RbTlMoS4 (Cmcm, orthorhombic)
functional: r2SCAN+rVV10
distance to the next valence band: 0.50 eV

C18H12F4I2N2 (P-1, triclinic)
functional: r2SCAN+rVV10
distance to the next valence band: 0.36 eV

Sr3P4O13 (P-1, triclinic)
functional: DFT (r2SCAN)
distance to the next valence band: 0.01 eV

Sr2CaUN4 (P2/m, monoclinic)
functional: DFT (r2SCAN)
distance to the next valence band: 0.30 eV

RhVO4 (Cmcm, orthorhombic)
functional: DFT (r2SCAN)
distance to the next valence band: 0.39 eV

Bi3O4F (C2)
functional: DFT (r2SCAN)
distance to the next valence band: 0.41 eV

C9H9N5O (P-1, triclinic)
functional: r2SCAN+rVV10
distance to the next valence band: 0.01 eV

C28H18N4O8Zn2 (P-1, triclinic)
functional: r2SCAN+rVV10
distance to the next valence band: 0.01 eV